First-principles data

Compound; Symmetry; Method; Result
GdZnInTe₃; Cmcm, orthorhombic; r²SCAN+rVV10; "unsigned quadrupole coupling constant (QCC) of Zn 5.53 MHz; highest zero-field quadrupole resonance frequency of the Zn nuclei 1.53 MHz; main component Vzz of the EFG tensor at In -2.30 ×10²¹ V/m²; asymmetry parameter η of the In EFG tensor 0.04; unsigned quadrupole coupling constant (QCC) of In 42.9 MHz; highest zero-field quadrupole resonance frequency of the In nuclei 7.15 MHz"
NiSc₆Br₁₀; P1̄, triclinic; r²SCAN+rVV10; "second-order elastic constant C44 18.7 GPa; second-order elastic constant C55 18.3 GPa; second-order elastic constant C66 19.6 GPa; second-order elastic constant C14 -0.2 GPa; second-order elastic constant C15 -1.7 GPa; second-order elastic constant C16 -2.0 GPa"
GdRu4Sn6; I-42m; DFT (r2SCAN); net magnetic moment μ 0.0 μB/atom
SrCuBi₂; I4/mmm, tetragonal; r²SCAN+rVV10; "real permittivity ε′ at 633 nm -0.94; imaginary part of the dielectric function at 633 nm 3.5"